Simulation summary

Formula	Space group	System	Functional	Remark	Result
bare W(110)	-	reaction MoCl5 → MoCl5* (between the inhibitors) at a full inhibitor layer of iodoethane (bound by EtI → C2H4* + I* + ½ H2; 2.7 per nm²), 1.48 nm² cell	rev-vdW-DF2//r2SCAN+rVV10	not checked against measurements; the inhibitors move aside, over an unknown barrier; the top may be a constrained point on the way into the layer	apparent barrier (transition state vs. separated reactants) -1.23 eV
TiO$_{2}$ in the rutile structure	-	(101)-oriented film fully strained on RhO$_{2}$, P21/c symmetry, axes of the ideal rutile cell	PBEsol on r2SCAN+rVV10 geometries	not checked against measurements	mean Born effective charge Z*$_{aa}$ of Ti 6.52 e; average Born effective charge of Ti along the b axis 6.23 e; ⟨Z*$_{cc}$⟩ of Ti 7.59 e; mean Born effective charge Z*$_{aa}$ of O -3.26 e; average Born effective charge of O along the b axis -3.12 e; ⟨Z*$_{cc}$⟩ of O -3.79 e
beta-Ga2O3	C2/m	F on O's site next to interstitial H, in its lowest form at each charge	HSE06	the pair may not be bound; not checked against measurements	defect level E(+2/0) − E$_{v}$, hydrostatic strain with ΔV/V₀ = -1.5% 3.869 eV; defect level E(+2/0) − E$_{v}$, hydrostatic strain with ΔV/V₀ = +1.5% 3.826 eV; CTL (+2/0) referenced to the valence band edge, -2% in-plane biaxial strain on (001) 3.812 eV; CTL (+2/0) referenced to the valence band edge, +2% in-plane biaxial strain on (001) 3.784 eV; (+2/0) charge transition level above the VBM at -1% strain under uniaxial stress along [100] 3.861 eV; (+2/0) charge transition level above the VBM at +1% strain under uniaxial stress along [100] 3.831 eV
InGaZnO$_{4}$ (amorphous, low density, 5.53 g/cm³)	-	In atom (with a share of the trapped electrons; neighbours O at 2.15, 2.17, 2.18 and 2.52 Å; nearest metal In at 2.77 Å; 2.07 Å from the defect) at an O vacancy holding one H (charge -1; as H on metal; the missing O was bonded to 2 In and 1 Ga; nearest metals In at 1.4 Å, In at 2.1 Å, Ga at 2.7 Å, Ga at 3.2 Å and Zn at 3.2 Å)	r2SCAN	not checked against measurements; a learned potential made the glass; it may ionize in a larger cell; metals trap two of the electrons, and in HSE06 such forms are almost never as stable as charge +1; without the cell's charged background, about 0.2 eV higher per unit of positive charge; with the core hole its sign may differ	initial-state In 1s core-level binding energy shift relative to the In average in the defect-free film 0.08 eV; initial-state contribution to the In 1s binding energy shift, referenced to the same atom with no defect present -0.19 eV
amorphous MoO3 with 4.1 OH per nm² (a model of molybdenum's native oxide)	-	reaction O-H* + HfCl4 → O-HfCl3* + HCl, 1.46 nm² cell, gas at 10 Pa	transition-state theory on rev-vdW-DF2//r2SCAN+rVV10	this method missed its lab check on sticking probabilities; one patch of a glass that a learned potential made	Arrhenius parameter E$_{a}$ for the rate constant from the adsorbed state at 250 °C 0.23 eV; log10(k/s⁻¹) from the adsorbed state at 250 °C 10.4; log10(k$_{rev}$/s⁻¹) at 250 °C 11.5; log10 of the reaction probability at 250 °C -0.4
ligand-exchange pathway from HfCl$_{4}$ + SiH(CH$_{3}$)$_{3}$ to HfHCl$_{3}$ + SiCl(CH$_{3}$)$_{3}$ in the gas phase	-	-	transition-state theory with Eckart tunneling on ωB97M-V//ωB97X-D3(BJ)	not checked against measurements	log₁₀[k$_{∞}$(100 °C)/(cm³ molec⁻¹ s⁻¹)] -27.8; log₁₀[k$_{∞}$(200 °C)/(cm³ molec⁻¹ s⁻¹)] -25.1; log₁₀[k$_{∞}$(300 °C)/(cm³ molec⁻¹ s⁻¹)] -23.2; log₁₀[k$_{∞}$(400 °C)/(cm³ molec⁻¹ s⁻¹)] -21.9
β1-trinickel silicide	-	single-crystalline, (110) top surface, in-plane current with I ⟂ [001], specularity parameter p = 0 at all surfaces	r2SCAN + a Boltzmann size-effect model	not checked against measurements; its bulk resistivity comes from a calculation that missed its lab check	line resistivity at 295 K (5 nm CD, aspect ratio 1) 83.8 μΩ-cm; line resistivity at 295 K (10 nm CD, aspect ratio 1) 60.3 μΩ-cm; line resistivity at 295 K (20 nm CD, aspect ratio 1) 47.8 μΩ-cm
ruthenium aluminide (RuAl)	Pm$\bar{3}$m	surface step running in the [010] direction on the (100) facet with aluminum termination, single-height step on vicinal (501) with 14.9 Å wide terraces, no reconstruction, PBEsol lowest-energy edge at midpoint chemical potentials, minimum coordination number 6 at Al, 0.5 extra Al atoms per repeat unit with respect to the bulk and terraces, at the Ru site with coordination number 12 within 3.09 Å	PBEsol	-	displacement Δz from the ideal bulk site along the outward normal of the vicinal surface 0.07 Å; mean bond strain with respect to the bulk crystal -0.5 %; mean energy of the filled d states (E$_{F}$ set to zero) -2.49 eV
magnesium oxide (MgO)	-	As$_{O}$ center	DD-RSH-CAM	the host's gap may be too wide; this method missed its lab check	(+3/+1) level relative to the valence band maximum 3.41 eV; (+3/+1) level's depth below the conduction band minimum 5.12 eV; (+1/0) level relative to the valence band maximum 3.69 eV; (+1/0) level's depth below the conduction band minimum 4.84 eV; (0/-1) level relative to the valence band maximum 4.60 eV; (0/-1) level's depth below the conduction band minimum 3.93 eV
gaseous ReCl4	-	-	r2SCAN-D4//ωB97X-D3(BJ)	strong spin-orbit coupling is left out	energy of the doublet relative to the quartet 31.2 kJ/mol
3C-silicon carbide	-	B$_{C}$-B$_{Si}$ associate, most favourable atomic arrangement for each defect charge	HSE06	not checked against measurements	relaxation volume in charge state -1 with the Fermi level at the valence band maximum -1.1 Å^3; ΔV$_{rel}$ (q = -1, E$_{F}$ = E$_{C}$) -0.7 Å^3; gradient of formation energy against tensile biaxial strain, (001) plane, charge -1, p-type limit (E$_{F}$ at VBM) 21 meV/%; rate of change of the formation energy with uniaxial-stress tensile strain along [110], q = -1, Fermi energy at the valence band edge, lowest value over orientations 5 meV/%; upper limit over orientations of the formation energy vs. tensile strain slope, uniaxial stress along [110], charge -1, Fermi energy at the valence band edge 18 meV/%
reaction SiH2SiH2* → 2 SiH2* on Ni-terminated δ-Ni2Si(100) (axes b < a < c)	-	-	harmonic transition-state theory on rev-vdW-DF2	this method missed its lab check on barriers	log₁₀ of the forward rate constant k$_{f}$ (s⁻¹) at 200 °C 7.5; log₁₀ of the forward rate constant k$_{f}$ (s⁻¹) at 300 °C 8.4; log₁₀ of the forward rate constant k$_{f}$ (s⁻¹) at 400 °C 9.1; log10(k$_{rev}$/s⁻¹) at 300 °C, per site at unit coverages 8.5